am-InGaZnO4, In atom (bonded to 6 O; 3.13 Å from the defect) at an O vacancy holding two H (charge 0; as two H on metals; the missing O was bonded to 2 Ga and 1 Zn; nearest metals Ga at 1.7 Å, Ga at 1.9 Å, Zn at 2.0 Å, Zn at 3.8 Å and In at 3.9 Å) | DFT (r2SCAN) (remark: such values missed their lab check, which had only other elements; a learned potential made the glass) | quadrupole coupling C_Q of ¹¹⁵In 122 MHz | field-gradient asymmetry η 0.63
amorphous multicomponent oxide with In, Ga and Zn cations in a mole ratio of 3:1:1, In atom (bonded to 6 O at 2.11 to 2.35 Å), defect-free, melt-quenched sample 3 | HSE06 on r2SCAN geometries (remark: such values missed their lab check, which had only other elements; a learned potential made the glass) | quadrupole coupling C_Q of ¹¹⁵In 176 MHz
amorphous multicomponent oxide with In, Ga and Zn cations in a mole ratio of 3:2:1, In atom (bonded to 6 O; 2.94 Å from the defect) at interstitial H (charge +1; as a hydroxyl; nearest metals Ga at 2.4 Å, In at 2.6 Å, In at 2.9 Å, In at 2.9 Å and In at 3.1 Å) | DFT (r2SCAN) (remark: such values missed their lab check, which had only other elements; a learned potential made the glass; includes a lasting rearrangement of the glass) | quadrupole coupling C_Q of ¹¹⁵In 193 MHz | field-gradient asymmetry η 0.13
amorphous multicomponent oxide with In, Ga and Zn cations in a mole ratio of 3:1:2, In atom (with a share of the trapped electrons; neighbours O at 2.14, 2.18 and 2.28 Å; nearest metal Zn at 2.88 Å; 1.65 Å from the defect) at an O vacancy (charge 0; the missing O was bonded to 1 In and 3 Zn; nearest metals In at 1.7 Å, Zn at 2.0 Å, Zn at 2.3 Å, Zn at 2.5 Å and Zn at 3.4 Å) | DFT (r2SCAN) (remark: such values missed their lab check, which had only other elements; a learned potential made the glass; it may ionize in a larger cell) | quadrupole coupling C_Q of ¹¹⁵In 302 MHz | field-gradient asymmetry η 0.57
amorphous oxide of In and Zn in the atomic ratio 5:1, In atom (bonded to 6 O at 2.09 to 2.52 Å), defect-free, melt-quenched sample 1 | r2SCAN with semicore states (remark: such values missed their lab check, which had only other elements; a learned potential made the glass) | quadrupole coupling C_Q of ¹¹⁵In 327 MHz
amorphous In-Ga-Zn oxide (In:Ga:Zn = 2:1:1), In atom (bonded to 5 O; to 4 O without the defect; 3.53 Å from the defect) at an O vacancy holding one H (charge +1; as H on metal; the missing O was bonded to 3 In and 1 Zn; nearest metals Zn at 1.9 Å, In at 2.2 Å, In at 2.4 Å, In at 2.6 Å and In at 3.5 Å) | HSE06 on r2SCAN geometries (remark: such values missed their lab check, which had only other elements; a learned potential made the glass) | quadrupole coupling C_Q of ¹¹⁵In 275 MHz
amorphous multicomponent oxide with In, Ga and Zn cations in a mole ratio of 4:2:3, In atom (bonded to 5 O; to 6 O without the defect; 2.51 Å from the defect) at an O vacancy holding one H (charge +1; as H on metal; the missing O was bonded to 3 In; nearest metals In at 2.0 Å, In at 2.5 Å, Zn at 2.8 Å, In at 2.9 Å and In at 3.3 Å) | LAK on r2SCAN geometries (remark: such values missed their lab check, which had only other elements; a learned potential made the glass) | quadrupole coupling C_Q of ¹¹⁵In 283 MHz
amorphous oxide of In and Ga in the atomic ratio 3:1, In atom (bonded to 5 O; 3.48 Å from the defect) at an O vacancy holding one H (charge -1; as H on metal; the missing O was bonded to 2 In and 2 Ga; nearest metals Ga at 2.0 Å, In at 2.2 Å, In at 2.4 Å, Ga at 2.5 Å and Ga at 3.3 Å) | HSE06 on r2SCAN geometries (remark: such values missed their lab check, which had only other elements; a learned potential made the glass; it may ionize in a larger cell; metals trap two of the electrons, and in HSE06 such forms are almost never as stable as charge +1; includes a lasting rearrangement of the glass) | quadrupole coupling C_Q of ¹¹⁵In -250 MHz